Calculated properties

[HSE06+D3] Xe in No. 194 (remark: without LO-TO splitting): top optical phonon = 32 cm-1
[SevenNet-0 (machine-learned potential)] ordered CdSe₀.₈Te₀.₂ in No. 160 (remark: without LO-TO splitting): top optical phonon = 176 cm-1
[BLYP] Ca2Rh2Hg in Immm (remark: without LO-TO splitting): top optical phonon = 205 cm-1
[PBEsol] Cs₂Sr₂PBi in No. 99, +1.5% biaxial strain parallel to (100) (remark: without LO-TO splitting): top optical phonon = 182 cm-1
[PET-OMat-S (machine-learned potential)] ordered K₀.₅Na₀.₅AgC₂N₂ in No. 10, at 4 GPa (remark: without LO-TO splitting): top optical phonon = 2190 cm-1
[r2SCAN] Lu₆TeO₁₂ in No. 148, same cell size and shape as Y₆TeO₁₂ (remark: without LO-TO splitting): top optical phonon = 663 cm-1
[SevenNet-l3i5 (machine-learned potential)] ScTaB4 in Immm (remark: without LO-TO splitting): top optical phonon = 776 cm-1
[r2SCAN] GeSiCSn in No. 9, at 5 GPa (remark: without LO-TO splitting): top optical phonon = 777 cm-1
[HSE12s] CuPdP in No. 216 (remark: without LO-TO splitting): top optical phonon = 270 cm-1
[r2SCAN] Be2Cd2ZnHgS6 in Cm, +2.25% shear strain between [100] and [010] (remark: without LO-TO splitting): top optical phonon = 604 cm-1
[r2SCAN+D3(BJ)] Al2N in R-3m (remark: without LO-TO splitting): top optical phonon = 608 cm-1
[AM05] L12 Pd₃Sn in No. 221, +1.2% biaxial strain parallel to (001) (remark: without LO-TO splitting): top optical phonon = 207 cm-1
[PET-OMAD-S (machine-learned potential)] NiAl in No. 12 (remark: without LO-TO splitting): top optical phonon = 388 cm-1
[HSE06] Rh2Sn3Pb in Fmm2 (remark: without LO-TO splitting): top optical phonon = 222 cm-1
[PBEsol] LaYAgMg in No. 99 (remark: without LO-TO splitting): top optical phonon = 216 cm-1
[PBEsol] Pb₂AlTaO₆ in No. 225 (remark: without LO-TO splitting): top optical phonon = 826 cm-1
[PBEsol] Cd₂Mn₃SSe₄ in No. 160 (remark: not the ground state; without LO-TO splitting): top optical phonon = 309 cm-1
[PBEsol] Ta₃Ir in No. 223 (remark: without LO-TO splitting): top optical phonon = 274 cm-1
[PET-OMAD-S (machine-learned potential)] Ba2Sr3Pd in Immm (remark: without LO-TO splitting): top optical phonon = 137 cm-1
[r2SCAN] ordered Sc₀.₅Al₀.₅N in No. 160, +1% biaxial strain parallel to (0001) (remark: without LO-TO splitting): top optical phonon = 699 cm-1
[r2SCAN] W in Pm-3n, +1.5% biaxial strain in the (001) plane (remark: without LO-TO splitting): top optical phonon = 247 cm-1
[HSE06] TiZr2Zn3 in P4/mmm (remark: without LO-TO splitting): top optical phonon = 235 cm-1
[HSE06] MoN in No. 194, +2.4% biaxial strain parallel to (11-20) (remark: without LO-TO splitting): top optical phonon = 601 cm-1
[PBEsol] YCdGa in No. 186, at 4 GPa (remark: without LO-TO splitting): top optical phonon = 212 cm-1